formula; symmetry; functional; formation enthalpy [eV atom⁻¹]
LaAc2BiO4Te2; Cm; r2SCAN+rVV10; -2.73
orthorhombic Cu2O5Si2; Aea2, no. 41; r2SCAN+U+rVV10; -2.16